First-principles data

Task: estimate the DFT (PBEsol) result for orthorhombic Ga2In6SbAs7 (space group Amm2, #38).
Answer: energy of mixing from GaIn3As4 and GaIn3Sb4 in the Pmm2 structure 4.813 meV/atom